First-principles data

| Formula | Space group | System | Theory | Remark | Result |
|---|---|---|---|---|---|
| Ta₃IrRh₂ | P4/mmm, #123 | - | r2SCAN | - | density of states within about 0.2 eV of the Fermi level 0.741 states/eV per atom |
| (112̄0)-oriented Y₄SnC₂Bi surface | P6̄m2, #187 | film thickness 7.2 Å | r2SCAN | - | density of states within about 0.2 eV of the Fermi level 0.304 states/eV per atom |
| (101̄0)-oriented Sc₃RuPt₂ surface | P3̄m1, #164 | film thickness 15.8 Å | r2SCAN | - | density of states within about 0.2 eV of the Fermi level 0.501 states/eV per atom |
| (112̄0)-oriented NiAuIn₂ surface | P3̄m1, #164 | film thickness 4.2 Å | AM05 | - | density of states within about 0.2 eV of the Fermi level 0.581 states/eV per atom |
| (101̄0)-oriented In₃Sb₂ surface | P3̄m1, #164 | film thickness 17.0 Å | HSE06 | - | density of states within about 0.2 eV of the Fermi level 0.181 states/eV per atom |
| (1 1 0)-oriented In₂Ge surface | Fm3̄m, #225 | film thickness 9.5 Å | r2SCAN | doubtful | density of states within about 0.2 eV of the Fermi level 0.505 states/eV per atom |
| Sc₄RhAu₂Ag | R3̄m, #166 | - | N12 | - | density of states within about 0.2 eV of the Fermi level 0.851 states/eV per atom |
| SrCaPtAu | - | (110) film, about 8 Å thick, with Cu for the outermost Au | r2SCAN | doubtful | density of states within about 0.2 eV of the Fermi level 0.439 states/eV per atom |
| (0 1 0)-oriented Pt₅PdGe₂Si surface | Amm2, #38 | film thickness 22.8 Å | LDA | - | density of states within about 0.2 eV of the Fermi level 0.263 states/eV per atom |
| ZrMoSi | Pnma | (001) surface, 4.1 Å film | MS-B86bl | - | density of states within about 0.2 eV of the Fermi level 1.025 states/eV per atom |
| (1 1 0)-oriented Zr₅TaZn₄ surface | P4/mmm, #123 | film thickness 7.1 Å | HSE06 | - | density of states within about 0.2 eV of the Fermi level 0.833 states/eV per atom |
| Ti5MoMn6 | Immm | (001) surface, 12.5 Å film | r2SCAN | doubtful | density of states within about 0.2 eV of the Fermi level 0.734 states/eV per atom; spin polarisation near the Fermi level -54.94 %; largest spin moment on one atom 3.215 μB |
| (112̄0)-oriented YTaN₂ surface | P6₃/mmc, #194 | film thickness 7.9 Å | PBEsol | - | density of states within about 0.2 eV of the Fermi level 0.395 states/eV per atom |
| (0 1 0)-oriented Ti₃Ir surface | Immm, #71 | film thickness 4.4 Å | PBEsol | - | density of states within about 0.2 eV of the Fermi level 1.715 states/eV per atom |
| Mo₂RuNi | - | (100)-oriented film, ~8 Å thick ({110} of the parent tetragonal lattice), outermost Ni replaced by Cu | PBEsol | - | density of states within about 0.2 eV of the Fermi level 0.957 states/eV per atom |
| SrPd2Al | Pmmn | (010) surface, 10.3 Å film | HSE06 | doubtful | density of states within about 0.2 eV of the Fermi level 0.262 states/eV per atom |
| PdAu₄Ag₄ | I4/mmm, #139 | - | r²SCAN+D3(BJ) | - | density of states within about 0.2 eV of the Fermi level 0.233 states/eV per atom |
| Mg₂Zr₂Zn | - | (001)-oriented film, ~10 Å thick, indexed on the ordered crystal's axes, outermost Mg replaced by Cd | HSE06 | - | density of states within about 0.2 eV of the Fermi level 0.488 states/eV per atom |
| (3 1 1)-oriented Mn₃Ge surface | Pm3̄m, #221 | film thickness 4.3 Å | optPBE-vdW | doubtful | density of states within about 0.2 eV of the Fermi level 0.857 states/eV per atom; spin polarisation near the Fermi level 6.28 %; largest spin moment on one atom 3.000 μB |
| (1 0 0)-oriented Sr₃Cu₂Ga₇ surface | C2/m, #12 | film thickness 9.1 Å | HSE06 | - | density of states within about 0.2 eV of the Fermi level 0.371 states/eV per atom |
| (1 0 0)-oriented Ti₈In surface | I4/mmm, #139 | film thickness 17.7 Å | PBEsol | - | density of states within about 0.2 eV of the Fermi level 1.479 states/eV per atom |
| TaNb2 | I4/mmm | - | HSE06 | - | density of states within about 0.2 eV of the Fermi level 1.205 states/eV per atom; mean Fermi velocity 5.462 10⁵ m/s |
| Cu7Zn2 | P-62m | - | r2SCAN | - | density of states within about 0.2 eV of the Fermi level 0.275 states/eV per atom |
| (1 1 1)-oriented Co₃Pd surface | Pm3̄m, #221 | film thickness 4.1 Å | r2SCAN | - | density of states within about 0.2 eV of the Fermi level 0.897 states/eV per atom; spin polarisation near the Fermi level -63.26 %; largest spin moment on one atom 2.051 μB |